DFT results

crystalline Zr$_3$MoN$_4$ electrode on ZrO$_2$, with 7 O/nm² at the interface | r2SCAN with HSE06 band edges (remark: a learned potential made the glass; doubtful) | p-type Schottky barrier 3.313 eV
crystalline HfNb electrode on Al$_2$O$_3$ | r2SCAN with HSE06 band edges (remark: a learned potential made the glass; doubtful) | p-type Schottky barrier 4.976 eV
crystalline TaW on amorphous ZrO2 with 4.5 O/nm² between them | r2SCAN with HSE06 band edges (remark: a learned potential made the glass; doubtful) | p-type Schottky barrier 3.802 eV
Nb$_3$Ti electrode on HfSiO$_4$ | r2SCAN with HSE06 band edges (remark: a learned potential made the glass; doubtful) | p-type Schottky barrier 4.804 eV
largely disordered Be3Ni on amorphous ZrO2 with 4.5 O/nm² between them | r2SCAN with HSE06 band edges (remark: a learned potential made the glass; doubtful) | p-type Schottky barrier 4.164 eV
crystalline HfTiN$_2$ electrode on Al$_2$O$_3$, with 7 O/nm² at the interface | r2SCAN with HSE06 band edges (remark: a learned potential made the glass; doubtful) | p-type Schottky barrier 3.136 eV
Ti$_{0.6}$Nb$_{0.4}$O$_{2.2}$ deposited on GaN | r2SCAN with hybrid band edges (remark: a learned potential made the glass) | hole barrier height 1.192 eV
orthorhombic TaB(010)/cubic Bi$_{12}$GeO$_{20}$(100) interface | r2SCAN+rVV10 with HSE06 band edges (remark: this method failed a lab check: a barrier's change between two metals on one substrate) | p-type Schottky barrier 2.80 eV
crystalline Nb$_3$TaC$_4$ electrode on HfO$_2$, with 2 O/nm² at the interface | r2SCAN with HSE06 band edges (remark: a learned potential made the glass; doubtful) | p-type Schottky barrier 2.935 eV
Al$_{0.8}$La$_{0.2}$O$_{1.5}$ deposited on 4H-SiC | r2SCAN with hybrid band edges (remark: a learned potential made the glass) | hole barrier height 2.513 eV
largely disordered Zn$_3$Au electrode on Al$_2$O$_3$, with 4.5 O/nm² at the interface | r2SCAN with HSE06 band edges (remark: a learned potential made the glass; doubtful) | p-type Schottky barrier 3.897 eV
CdW electrode on ZrO$_2$ | r2SCAN with HSE06 band edges (remark: a learned potential made the glass; doubtful) | p-type Schottky barrier 3.951 eV
Al$_3$Re electrode on Al$_2$O$_3$ | r2SCAN with HSE06 band edges (remark: a learned potential made the glass; doubtful) | p-type Schottky barrier 4.792 eV
Pt$_3$Lu electrode on Al$_2$O$_3$ | r2SCAN with HSE06 band edges (remark: a learned potential made the glass; doubtful) | p-type Schottky barrier 3.729 eV
crystalline TiN electrode on Al$_2$O$_3$ | r2SCAN with HSE06 band edges (remark: a learned potential made the glass; doubtful) | p-type Schottky barrier 4.918 eV
crystalline NiRu electrode on HfSiO$_4$, with 2 O/nm² at the interface | r2SCAN with HSE06 band edges (remark: a learned potential made the glass; doubtful) | p-type Schottky barrier 3.455 eV
Ga$_{0.6}$Hf$_{0.4}$O$_{1.7}$ deposited on 4H-SiC | r2SCAN with hybrid band edges (remark: a learned potential made the glass) | hole barrier height 2.308 eV
tetragonal TiAl$_3$(001)/orthorhombic Bi$_2$GeO$_5$(100) interface | r2SCAN+rVV10 with HSE06 band edges (remark: this method failed a lab check: a barrier's change between two metals on one substrate) | p-type Schottky barrier 2.12 eV
crystalline Hf$_3$TaN$_4$ electrode on HfO$_2$ | r2SCAN with HSE06 band edges (remark: a learned potential made the glass; doubtful) | p-type Schottky barrier 3.511 eV
Hf$_3$Co electrode on HfO$_2$ | r2SCAN with HSE06 band edges (remark: a learned potential made the glass; doubtful) | p-type Schottky barrier 4.365 eV
crystalline ZrAlN$_2$ electrode on ZrO$_2$, with 2 O/nm² at the interface | r2SCAN with HSE06 band edges (remark: a learned potential made the glass; doubtful) | p-type Schottky barrier 4.333 eV
crystalline NbWC$_2$ electrode on Al$_2$O$_3$ | r2SCAN with HSE06 band edges (remark: a learned potential made the glass; doubtful) | p-type Schottky barrier 4.406 eV
crystalline Pb on amorphous Al2O3 | r2SCAN with HSE06 band edges (remark: a learned potential made the glass; doubtful) | p-type Schottky barrier 4.122 eV
crystalline Ru3Ti on amorphous ZrO2 with 7 O/nm² between them | r2SCAN with HSE06 band edges (remark: a learned potential made the glass; doubtful) | p-type Schottky barrier 3.366 eV